First-principles data

rev-vdW-DF2 predicts that Ag_6/InP(110) (clean surface) (lowest-energy structure found, unreacted with the surface) (remark: the same calculation in r2SCAN+rVV10 missed its lab check; includes a change of depth between the clusters; a larger cell may hold a lower, longer shape) has an energy cost of dividing into two surface-bound clusters with 4 and 2 atoms of -0.04 eV.